Computed values

Compound & System & Theory & Remark & Result \\
\hline
amorphous InGaZnO4 of low density (4.75 g/cm³) & O atom (bonded to 2 In and 1 Zn at 1.89 to 2.12 Å), defect-free, quenched sample 4 & r2SCAN with semicore states & such values missed their lab check; a learned potential made the glass & oxygen-17 quadrupolar coupling C_Q 5.41 MHz \\
gas-phase ligand-exchange reaction Al(C2H5)3 + SiH2Cl2 → Al(C2H5)2Cl + SiH2ClCH2CH3 & - & PW6B95-D3(BJ)//ωB97X-D3(BJ) & not checked against measurements & reaction enthalpy ΔHr (298 K) -95.9 kJ/mol \\
gaseous Mn(MeCp)(CO) & name: carbonyl(methylcyclopentadienyl)manganese & ωB97M-V//ωB97X-D3(BJ) & - & ground-state 2S + 1 value 5 \\
step in which adsorbed Ti(CH3)2 and adsorbed H react to give adsorbed Ti(CH3) and adsorbed CH4 on N/Ti-terminated TiN(100) & - & harmonic transition-state theory on rev-vdW-DF2 & this method missed its lab check on barriers; a lower minimum lies just before the saddle; only an estimate, as no saddle converged & log10 of the forward rate coefficient in s⁻¹ per surface site at 200 °C, for unit coverages of the reactants 8.9; log10 of the forward rate coefficient in s⁻¹ per surface site at 300 °C, for unit coverages of the reactants 10.1; log10 of the forward rate coefficient in s⁻¹ per surface site at 400 °C, for unit coverages of the reactants 11.0 \\
hydroxylated α-cristobalite SiO2(101) with 4.9 single silanols per nm² & etch step (*O)3Si(OH) + HF(g) + HF(g) → (*O)3SiF + HF(g) + H2O(g) (HF replacing OH, with a second HF as the proton's relay), 1.63 nm² cell & transition-state theory on ωB97M-V//r2SCAN+rVV10 & r2SCAN+rVV10 missed its lab check on barriers; the products lie above the transition state & log10 of the first-order rate constant in s⁻¹ for reaction of the adsorbed reactant at 25 °C -1.8; log10 of the first-order rate constant in s⁻¹ for reaction of the adsorbed reactant at 250 °C 3.9; log10 of the first-order rate constant in s⁻¹ for reaction of the adsorbed reactant at 600 °C 6.8 \\
surface step NiCl2* + SiCl3* → NiCl* + SiCl4* on the silicon-terminated (111) face of NiSi2 & - & RPBE//rev-vdW-DF2 & this method puts whole depositions too far uphill & surface reaction energy ΔE, each adsorbate in its own cell -0.17 eV \\
gas-phase reaction La(NMe2)3 + NH3 → La(NH2)(NMe2)2 + HNMe2 & - & r2SCAN-D4//PBE0-D3(BJ) & not checked against measurements & ΔrH(298 K) 4.4 kJ/mol \\
gaseous SiMeCl & name: chloro(methyl)silicon & ωB97M-V//ωB97X-D3(BJ) & - & proportion of Si 3p character in the vertically ionised molecular orbital 36 %; proportion of Si 3s character in the vertically ionised molecular orbital 26 %; proportion of C 2p character in the vertically ionised molecular orbital 15 %; proportion of Cl 3p character in the vertically ionised molecular orbital 14 %; r.m.s. radius of the orbital that loses an electron on vertical ionisation 1.8 angstrom \\
amorphous Al2O3 film surface with an areal OH density of 7.2/nm² & reaction O-[C4H12NSi]* + WCl5 → O-WCl4* + [C4H12NSi]Cl at a full inhibitor layer of bis(dimethylamino)dimethylsilane (bound by SiMe2(NMe2)2 + H* → SiC4H12N* + C2H7N; 1.8 per nm²), 1.11 nm² cell & HSE06-D3(BJ)//r2SCAN+rVV10 & not checked against measurements; from a constrained structure, not a true saddle; one patch of a glass that a learned potential made; the slab has a lower form; the true top may be higher & apparent barrier (transition state vs. separated reactants) -0.73 eV; reaction barrier from the adsorbed state 0.36 eV \\
magnesium oxide & P(O) defect & DD-RSH-CAM & a further charge may be stable; this method missed its lab check & highest stable charge state 5 e; lowest stable net charge -1 e \\
beta-silicon nitride & Al(Si)-O(N) pair, charge 0, on the N site with 3 Si at 1.73 Å, atom: O with 2 Si at 1.74 Å and 1 Al at 1.89 Å, part of the defect & HSE06 ΔSCF on r2SCAN geometries & such values missed their lab check & O 1s XPS chemical shift vs. O on the N site (q = +1) -0.97 eV \\
gas-phase dissociative electron attachment e⁻ + Rh(allyl)(CO)3 → Rh(allyl)(CO)2⁻ + CO & - & PBE0-D3(BJ)//ωB97X-D3(BJ) & not checked against measurements & thermochemical onset at 0 K 0.05 eV \\